Computed values

| Compound | System | Theory | Remark | Relaxation volume in charge state +1 with the Fermi level at the valence band maximum [Å³] | V$_{rel}$ (q = +1, E$_{F}$ = CBM) [Å³] | Slope of defect formation energy vs. (001) biaxial tensile strain, charge state +1, Fermi level at VBM [meV/%] | dE^f/dε under [100] uniaxial tension, charge state +1, E$_{F}$ = E$_{V}$ [meV/%] |
|---|---|---|---|---|---|---|---|
| monoclinic HfO$_{2}$ | Cu in an interstitial position paired with a Mg dopant on a Hf site, lowest-energy configuration for each charge state | r2SCAN meta-GGA | not checked against measurements | 4.6 | 5.5 | -70 | -61 |